DFT results

Within r²SCAN+rVV10, the AlN(0001) surface precovered with 3/4 ML OH and 1/4 ML H₂O atop Al, with 4.0 HCl per nm² then adsorbed (surface unit cell of 1.00 nm²) (remark: a rebuilt layer, which a real surface needn't reach; from a provisional projection; the polar slab has an unscreened field; the starting surface has a lower form) is found to have an average ICOHP of the Cl-Al bonds for added Cl coordinated to 1 Al of -6.73 eV and a mean chlorine–aluminum bond order (ICOBI) for added chlorine bound to 1 Al of 0.78.